Calculated properties

Formula; Case; Method; Remark; Result
bare Si(100), with buckled dimers (p(2×2)); "B atom (in B2H6; bonded to 4 H) of reacted B2H6 (rearranged), coverage 0.85 per nm²"; HSE06 ΔSCF on r²SCAN+rVV10 geometries; "its lab check passed, but had no case like this; other products may be lower"; core-level B 1s binding energy (from the vacuum level of the adsorbate-free surface, calibrated to one measured line) 194.11 eV
clean RuAl(110); B atom (bonded to 4 H and B) of intact adsorbed B2H6, at a coverage of 1.00/nm²; RPBE ΔSCF on r²SCAN+rVV10 geometries; "its lab check passed, but had no case like this; at best metastable, as a reacted form is lower; a charge-transfer final state, so the main line may lie higher"; core-level B 1s binding energy (from the Fermi level, calibrated to one measured line) 189.83 eV
uncovered (111) face of iridium; "B atom (in BCl2; bonded to 2 Cl, and to 2 Ir of the surface) of the adsorbed product of the step BCl3 → BCl2* + Cl*, at a coverage of 0.98/nm²"; PBEsol ΔSCF on r²SCAN+rVV10 geometries; "its lab check passed, but had no case like this; the product may have lower forms"; core-level B 1s binding energy (from the Fermi level, calibrated to one measured line) 190.21 eV
clean α-Al2O3(0001) surface; B atom (bonded to 3 Cl, and to O of the surface) of intact adsorbed BCl3, at a coverage of 0.73/nm²; HSE06 ΔSCF on r²SCAN+rVV10 geometries; "its lab check passed, but had no case like this; at best metastable, as a reacted form is lower; a bond of the surface opens"; core-level B 1s binding energy (from the vacuum level of the adsorbate-free surface, calibrated to one measured line) 199.17 eV
low-cristobalite SiO2 (101) facet terminated by single silanols at 4.9/nm²; B atom (bonded to 3 F, and to O of the surface) of intact adsorbed BF3, at a coverage of 0.61/nm²; HSE06 ΔSCF on r²SCAN+rVV10 geometries; its lab check passed, but had no case like this; core-level B 1s binding energy (from the vacuum level of the adsorbate-free surface, calibrated to one measured line) 200.63 eV
(0001)-oriented β-Si3N4 with surface concentrations of 6.0 × 10¹⁴ NH2/cm² and 6.0 × 10¹⁴ NH/cm²; B atom (bonded to 3 H, and to N of the surface) of intact adsorbed BH3, at a coverage of 0.67/nm²; PBEsol ΔSCF on r²SCAN+rVV10 geometries; its lab check passed, but had no case like this; core-level B 1s binding energy (from the vacuum level of the adsorbate-free surface, calibrated to one measured line) 192.20 eV
hydroxylated (-111) surface of monoclinic HfO2 with 2.3 terminal and 2.3 bridging OH groups per nm²; B atom (bonded to 3 F, and to O of the surface) of intact adsorbed BF3, at a coverage of 0.76/nm²; PBEsol ΔSCF on r²SCAN+rVV10 geometries; its lab check passed, but had no case like this; core-level B 1s binding energy (from the vacuum level of the adsorbate-free surface, calibrated to one measured line) 199.40 eV
clean NiAl(110); "B atom (in B2H5; bonded to 3 H and B, and to Ni and Al of the surface) of reacted B2H6 (split into B2H5 (on Al and Ni) and H (on Ni)), at a coverage of 1.08/nm²"; r²SCAN ΔSCF on r²SCAN+rVV10 geometries; "its lab check passed, but had no case like this; other products may be lower"; core-level B 1s binding energy (from the Fermi level, calibrated to one measured line) 188.75 eV
Ru(0001)-p(2×2)-O (θ = 1/4, hcp sites); "B atom (in B2H5; bonded to 3 H and B, and to 2 Ru of the surface; one of 2 alike) of reacted B2H6 (split into B2H5 (on Ru) and H (on Ru)), at a coverage of 0.99/nm²"; PBEsol ΔSCF on r²SCAN+rVV10 geometries; "its lab check passed, but had no case like this; other products may be lower"; core-level B 1s binding energy (from the Fermi level, calibrated to one measured line) 188.98 eV
gaseous borazine; "B atom (bonded to H and 2 N; one of 3 alike), in the isolated-molecule limit"; HSE06 ΔSCF on r²SCAN+rVV10 geometries; -; "core-level B 1s binding energy (from the vacuum level, calibrated to one measured line) 196.04 eV; core-level B 1s binding-energy shift (relative to B bonded to 3 Cl in gaseous BCl3) -3.94 eV"
clean C54 TiSi2(001) surface; B atom (bonded to 4 H and B, and to Ti of the surface) of intact adsorbed B2H6, at a coverage of 0.64/nm²; RPBE ΔSCF on r²SCAN+rVV10 geometries; "its lab check passed, but had no case like this; the thin slab distorts; the surface is metastable, as it has a lower form; at best metastable, as a reacted form is lower"; core-level B 1s binding energy (from the Fermi level, calibrated to one measured line) 190.14 eV
bare NiSi(010), in the setting Pnma, whose b is the shortest axis; B atom (bonded to 4 H and B, and to 2 Ni of the surface) of intact adsorbed B2H6, coverage 0.89 per nm²; r²SCAN ΔSCF on r²SCAN+rVV10 geometries; "its lab check passed, but had no case like this; the thin slab distorts; the surface is metastable, as it has a lower form; at best metastable, as a reacted form is lower; a bond of the surface opens"; core-level B 1s binding energy (from the Fermi level, calibrated to one measured line) 190.40 eV
p(2×1)-O/Mo(110) (0.5 ML, threefold hollow); "B atom (bonded to 4 H and B; 1.9 Å above the adsorbate-free surface's top heavy atom) of intact adsorbed B2H6, at a coverage of 0.89/nm²"; PBEsol ΔSCF on r²SCAN+rVV10 geometries; "its lab check passed, but had no case like this; at best metastable, as a reacted form is lower"; core-level B 1s binding energy (from the Fermi level, calibrated to one measured line) 190.08 eV
gaseous borane (BH3); B atom (bonded to 3 H), in the isolated-molecule limit; r²SCAN ΔSCF on r²SCAN+rVV10 geometries; -; "core-level B 1s binding energy (from the vacuum level, calibrated to one measured line) 197.84 eV; core-level B 1s binding-energy shift (relative to B bonded to 3 Cl in gaseous BCl3) -2.14 eV; initial-state part of the B 1s shift (relative to B bonded to 3 Cl in gaseous BCl3) -3.79 eV; final-state (screening) part of the B 1s shift (relative to B bonded to 3 Cl in gaseous BCl3) 1.65 eV"
bare, distorted (100) surface of cubic TaN; "B atom (in B2H6; bonded to 4 H, and to Ta of the surface) of reacted B2H6 (rearranged), at a coverage of 0.65/nm²"; PBEsol ΔSCF on r²SCAN+rVV10 geometries; "its lab check passed, but had no case like this; the thin slab distorts; the surface is metastable, as it has a lower form; the slab is probably too thin, so it may be 0.4 eV off; other products may be lower"; core-level B 1s binding energy (from the Fermi level, calibrated to one measured line) 189.67 eV
clean GaN(10-10); "B atom (in BCl2; bonded to 2 Cl, and to N of the surface) of reacted BCl3 (split into BCl2 (on N) and Cl (on Ga)), at a coverage of 1.01/nm²"; PBEsol ΔSCF on r²SCAN+rVV10 geometries; "its lab check passed, but had no case like this; other products may be lower; less sure, as electrons probably drifted into a level that the hole pulls down"; core-level B 1s binding energy (from the vacuum level of the adsorbate-free surface, calibrated to one measured line) 197.62 eV
clean CoSi2(111) surface with Si–Co–Si trilayer termination; "B atom (in BF2; bonded to 2 F, and to Co of the surface) of reacted BF3 (split into BF2 (on Co) and F (on Si)), at a coverage of 0.91/nm²"; PBEsol ΔSCF on r²SCAN+rVV10 geometries; "its lab check passed, but had no case like this; other products may be lower"; core-level B 1s binding energy (from the Fermi level, calibrated to one measured line) 191.56 eV